Formula & System & Method & Remark & Uncorrected E$_{vac}$ relative to O$_{2}$ at 0 K [eV] \\
\hline
polar o-phase (Pca21) Hf$_{0.5}$Zr$_{0.5}$O$_{2}$ (111) layer between two grounded Rh (111) contacts & 6 cation planes thick, ordered alloy, fcc Rh strained to fit the film, abrupt single-domain model, polarization counted from cubic fluorite, polarized from bottom to top, with one O vacancy just under cation plane 3 from the bottom (by its place in the cubic fluorite), on a site that is fourfold in the bulk, one per 45 Å², neutral cell & RPBE on r2SCAN+rVV10 geometries & not checked against measurements & 5.39 \\